DFT results

Crystal; System; Theory; Remark; Difference in gas-referenced transition-state energy between the covered and clean surfaces (covered − clean) [eV]
HCOOH(a) → HCO(a) + OH(a) on Ru(10-15) precovered with 8.9 × 10¹⁴ CO/cm²; 1.35 nm² cell; RPBE//rev-vdW-DF2; "the barrier may be too high, as the path starts above the reactants' lowest state; the layer rearranges into a higher form than its reference, and a lower one may exist; the search may have missed a lower arrangement of the layer"; 1.94
surface reaction CH3OH(ads) → CH3O(ads) + H(ads) on Rh(111) precovered with 1.9 ethylcyclopentadienyl groups per nm²; 1.57 nm² cell; RPBE//rev-vdW-DF2; "it binds differently on the clean surface; the clean surface's cell may differ in width"; 0.21